Computed values

a-InGaZnO4 (cooling rate 270 K/ps), Zn atom (bonded to 4 O; to 5 O without the defect; 2.42 Å from the defect) at an O vacancy (charge +2; the missing O was bonded to 1 In, 2 Ga and 1 Zn; nearest metals Ga at 2.1 Å, In at 2.2 Å, Ga at 2.3 Å, Zn at 2.4 Å and Ga at 3.6 Å) | DFT (r2SCAN) (remark: not checked against measurements; a learned potential made the glass; without the cell's charged background, about 0.2 eV higher per unit of positive charge; with the core hole its sign may differ) | initial-state Zn 1s binding-energy shift (relative to its element's mean in the defect-free film) 0.36 eV | initial-state Zn 1s binding-energy shift (relative to the same atom without the defect) 0.57 eV